Simulation summary

Formula & Method & Remark & Work of separation W_sep [J m⁻²] \\
\hline
W (110) [Im-3m]/cubic AlSb (110) junction & r²SCAN+rVV10 & this method failed a lab check: work of separation & 2.49 \\